We ran ωB97M-V//ωB97X-D3(BJ) on the gas-phase reaction Mo(MeCp)(CO)2(NO) + C6H5OH → Mo(OC6H5)(CO)2(NO) + MeCpH (second reactant: a molecular model of a phenolic hydroxyl; surface modeled: an oxidised carbon mask, or a resist; MeCpH: 1-methylcyclopentadiene) (remark: not checked against measurements; the saddle lies below the separated products) and found that its activation enthalpy at 298 K relative to the separated reactants on the singlet surface is 120.9 kJ/mol.
When Si–O bond cleavage in SiH(OH)<sub>2</sub>–OSiH<sub>3</sub> (HSQ cluster model) by OH⁻ in aqueous solution (3 additional explicit water molecules, 1 M etchant, associative mechanism) is calculated with r2SCAN-D4/SMD//B3LYP-D4 (remark: this method missed its lab check; the change with temperature is unreliable), the log10 of the Eyring rate constant per bond (s⁻¹) at 80 °C and 1 M etchant is 5.1.
When the ionizing collision of an electron with a free GeFBr<sub>3</sub> molecule producing GeFBr<sub>2</sub> + Br⁺ + 2e is calculated with ωB97M-V//ωB97X-D3(BJ) (remark: not checked against measurements), the E<sub>th</sub> (thermochemical, 0 K) is 14.78 eV.
We ran r2SCAN+rVV10 on the reaction Ge-S + HF → Ge-F + H-S of one molecule with one Ge-S bond in GeS<sub>2</sub> in the amorphous state (single 2.35 Å bond picked for low TS energy, attacked Ge 2-fold coordinated by S, leaving S 2-fold coordinated by Ge, bond angle at that S 83°) (remark: a learned potential made the glass) and found that its ZPVE contribution to the reactant-complex energy (w.r.t. the infinitely separated molecule and glass) is 0.05 eV.
When iridium substituting for ruthenium (Ir<sub>Ru</sub>) in AlRu [Pm-3m] is calculated with LAK + defect scattering theory (remark: not checked against measurements; spin-orbit coupling would change it), the Δρ<sub>0</sub>/c in the dilute limit is 0.344 μΩ cm per at.%.
We ran r2SCAN on HSE06 geometries on the aluminum–vacancy pair (v<sub>Si</sub>–Al<sub>Si</sub>) in Si (charge -1, spin 1, about D3d symmetry, nucleus: Si with 4 Si at 2.36 to 2.39 Å, 4.0 Å from the atom with the most spin, mean of 6 alike) (remark: the ground state is unsure) and found that its N↑ − N↓ in the atom's Voronoi cell is 0.012 electrons.
When arsenic substituting for aluminum (As<sub>Al</sub>) in AlN (charge +1, spin 1/2, about Cs symmetry, nucleus: Al with 4 N at 1.87 to 1.89 Å, 1.88 Å from the atom with the most spin, mean of 2 alike) is calculated with r2SCAN on HSE06 geometries (remark: this charge is never the stable one; the isotropic part lacks core polarization), the isotropic component of the aluminum-27 hyperfine interaction is -6.43 MHz and the b(²⁷Al) = (A<sub>∥</sub> − A<sub>iso</sub>)/2 is 0.81 MHz.
When the gas-phase abstraction Ru(C6H6)(chd) + CH3 → Ru(cyclo[CH2CHCHCHCHCH])(C6H6) + CH4 (chd: 1,3-cyclohexadiene) is calculated with r2SCAN-D4//ωB97X-D3(BJ) (remark: the same calculation in ωB97M-V missed its lab check on transition metals' reaction enthalpies), the Δ<sub>r</sub>H(298 K) is -76.0 kJ/mol.
When the isolated neutral Nb–W diatomic system (state: lowest found, energy reference: free atoms) is calculated with scalar-relativistic LDA (remark: not checked against measurements), the interaction energy at a separation of 0.35 Å is 10155.0 eV, the interaction energy at a separation of 0.4 Å is 6960.7 eV, the interaction energy at a separation of 0.45 Å is 4875.8 eV, the interaction energy at a separation of 0.5 Å is 3432.2 eV, the interaction energy at a separation of 0.6 Å is 1805.3 eV and the interaction energy at a separation of 0.7 Å is 1025.2 eV.
We ran r2SCAN with HSE06 band edges on tantalum substituting for yttrium (Ta<sub>Y</sub>) in bixbyite O<sub>3</sub>Y<sub>2</sub> (Wyckoff position 24d, 6-fold coordinated by O, mean distance 2.28 Å, chemical potentials at the lowest formation energy: Δμ(Ta) = 0 eV, Δμ(Y) = -2.59 eV (referenced to the elements)) (remark: not checked against measurements) and found that its defect formation energy of the +2 charge state for E<sub>F</sub> at the valence band edge is -7.15 eV, its defect formation energy of the +1 charge state for E<sub>F</sub> at the valence band edge is -2.52 eV, its defect formation energy of the 0 charge state for E<sub>F</sub> at the valence band edge is 2.09 eV, its defect formation energy of the -1 charge state for E<sub>F</sub> at the valence band edge is 7.24 eV, its defect formation energy of the -2 charge state for E<sub>F</sub> at the valence band edge is 12.92 eV and its energy of defect formation with the Fermi level at the gap centre is -1.49 eV.
We ran binary-encounter-Bethe (BEB) theory on Hartree-Fock orbitals with an ωB97M-V threshold on gaseous TiF2 (name: titanium difluoride) (remark: not checked against measurements; Hartree-Fock's electronic state may differ from DFT's) and found that its peak electron-impact total ionization cross section (TICS) is 5.23 Å² and its electron kinetic energy at the ionisation cross-section peak (E<sub>peak</sub>) is 108 eV.
When the reaction Mo(CO)6 → Mo(CO)5* + CO at a full inhibitor layer of acetic acid (bound by AcOH + OH* → C2H3O2* + H2O; 5.4 per nm²) on amorphous Al2O3 with 7.2 OH per nm² (1.11 nm² cell, gas at 10 Pa) is calculated with transition-state theory on optB88-vdW//r2SCAN+rVV10 (remark: not checked against measurements; a surface atom is drawn up, over an unknown barrier; an unconfirmed saddle; one patch of a glass that a learned potential made; the reference layer relaxed to a lower form; the slab has a lower form; with estimated vibrations), the log10 of the first-order rate constant for reaction of the adsorbed species, in s⁻¹, at 250 °C is -12.1.